Simulation summary

* α-molybdenum trioxide [Pnma]: HSE06+D3 (remark: D3 may have made this false; the highest polar mode's) TO phonon frequency at Γ 1103 cm⁻¹
* rock salt lead telluride: r²SCAN+rVV10 TO phonon frequency at Γ 34.7 cm⁻¹; vs lab value: zone-centre TO phonon = 32 cm⁻¹
* zinc-blende InP [F-43m]: PBE+D3 TO phonon frequency at Γ 297 cm⁻¹; vs lab value: zone-centre TO phonon = 307 cm⁻¹ (300 K)
* zinc blende boron phosphide [F-43m]: vdW-DF2 TO phonon frequency at Γ 772 cm⁻¹; vs lab value: zone-centre TO phonon = 823 cm⁻¹ (sphalerite)
* zinc blende indium arsenide: PBE+D3 TO phonon frequency at Γ 209 cm⁻¹; vs lab value: zone-centre TO phonon = 220 cm⁻¹ (zincblende)
* scheelite-type calcium molybdate [I4_1/a]: r²SCAN0 (remark: the highest polar mode's) TO phonon frequency at Γ 827 cm⁻¹
* rock salt lithium bromide: revPBE+D3 TO phonon frequency at Γ 206 cm⁻¹; vs lab value: zone-centre TO phonon = 170.9 cm⁻¹ (300 K)
* rock-salt PbSe [Fm-3m]: LAK (remark: negative for an imaginary frequency, so the structure is unstable in this method) TO phonon frequency at Γ -49.6 cm⁻¹; vs lab value: zone-centre TO phonon = 44 cm⁻¹ (NaCl type, 77 K)
* rhombohedral RbClO3 (rubidium chlorate) [R3m]: HSEsol (remark: the highest polar mode's) TO phonon frequency at Γ 1014 cm⁻¹
* monoclinic Na2Ti3O7 (sodium trititanate) [P2_1/m]: PBE+D3 (remark: the highest polar mode's) TO phonon frequency at Γ 891 cm⁻¹
* CsCl-type cesium bromide [Pm-3m]: PET-MAD, harmonic, on a structure that the potential relaxed and DFT didn't TO phonon frequency at Γ 71.0 cm⁻¹; vs lab value: zone-centre TO phonon = 74 cm⁻¹ (CsCl structure, 300 K, inelastic neutron scattering)
* cubic CaF2 (calcium fluoride) [Fm-3m]: AM05 TO phonon frequency at Γ 235 cm⁻¹; vs lab value: zone-centre TO phonon = 258 cm⁻¹ (fluorite, far-IR reflectance)
* oldhamite (calcium sulfide): vdW-DF-cx TO phonon frequency at Γ 234 cm⁻¹; vs lab value: zone-centre TO phonon = 229 cm⁻¹
* galena (lead sulfide): GGA-PBE TO phonon frequency at Γ 42.4 cm⁻¹; vs lab value: zone-centre TO phonon = 65 cm⁻¹ (cubic)
* zinc blende copper(I) chloride [F-43m]: rev-vdW-DF2 TO phonon frequency at Γ 148 cm⁻¹; vs lab value: zone-centre TO phonon = 172 cm⁻¹ (zincblende)
* rock salt strontium oxide: vdW-DF2 TO phonon frequency at Γ 203 cm⁻¹; vs lab value: zone-centre TO phonon = 229 cm⁻¹
* cubic LiF (lithium fluoride) [Fm-3m]: revPBE+D3 TO phonon frequency at Γ 318 cm⁻¹; vs lab value: zone-centre TO phonon = 306 cm⁻¹ (295 K, main oscillator of two-oscillator fit, infrared reflectivity oscillator fit)
* RuO2 [P42/mnm]: HSE (remark: the highest polar mode's) TO phonon frequency at Γ 640 cm⁻¹
* rock salt silver bromide [Fm-3m]: r²SCAN+D4 TO phonon frequency at Γ 88.1 cm⁻¹; vs lab value: zone-centre TO phonon = 79 cm⁻¹ (NaCl type)
* rhombohedral CuCrO2 (cuprous chromite) [R-3m]: GGA-PBE (remark: the highest polar mode's) TO phonon frequency at Γ 648 cm⁻¹
* fluorite CdF2 [Fm-3m]: GGA-PBEsol TO phonon frequency at Γ 215 cm⁻¹; vs lab value: zone-centre TO phonon = 200 cm⁻¹ (fluorite, far-IR reflectance)
* α-potassium bifluoride: RPBE (remark: the highest polar mode's) TO phonon frequency at Γ 1322 cm⁻¹
* cubic BAs [F-43m]: GGA-PBE TO phonon frequency at Γ 678 cm⁻¹; vs lab value: zone-centre TO phonon = 695 cm⁻¹ (zinc blende, Raman scattering)
* zinc blende aluminum arsenide: LDA TO phonon frequency at Γ 358 cm⁻¹; vs lab value: zone-centre TO phonon = 361 cm⁻¹
* monteponite (cadmium oxide): r²SCAN+rVV10 TO phonon frequency at Γ 275 cm⁻¹; vs lab value: zone-centre TO phonon = 32.5 meV
* corundum-type Mg4O9Ta2: PBE+D3 (remark: the highest polar mode's) TO phonon frequency at Γ 747 cm⁻¹
* cubic BN (boron nitride) [F-43m]: r²SCAN+rVV10 TO phonon frequency at Γ 1047 cm⁻¹; vs lab value: zone-centre TO phonon = 130.9 meV, or 1056 cm⁻¹ (zincblende)
* fluorite europium(II) fluoride: PBE0 TO phonon frequency at Γ 179 cm⁻¹; vs lab value: zone-centre TO phonon = 203 cm⁻¹ (fluorite, 80 K)
* K2CrO4 [Pnma]: revPBE (remark: it relaxed far from the starting structure; the highest polar mode's) TO phonon frequency at Γ 906 cm⁻¹
* 2H-aluminum nitride: r²SCAN (remark: the highest polar mode's) TO phonon frequency at Γ 677 cm⁻¹; vs lab value: zone-centre TO phonon = 670 cm⁻¹ (wurtzite, 300 K, E1, Raman scattering)
* pyrope (Al2Mg3O12Si3): r²SCAN+rVV10 (remark: the highest polar mode's) TO phonon frequency at Γ 982 cm⁻¹
* wurtzite cadmium selenide [P6_3mc]: r²SCANh (remark: the highest polar mode's) TO phonon frequency at Γ 166 cm⁻¹; vs lab value: zone-centre TO phonon = 170 cm⁻¹ (wurtzite, E1)